Computed values

GGA-PBE predicts that orthorhombic CoPt3Si8 in Cmmm (uniaxial strain ε = +3% along [001]) has a lattice constant a of 8.060 Å, a lattice constant b of 11.25 Å, a lattice constant c of 4.109 Å, a density of 7.747 g/cm³, a mean distance to the nearest neighbour of 2.401 Å and a shortest distance from Si to its first shell of neighbours of 2.327 Å.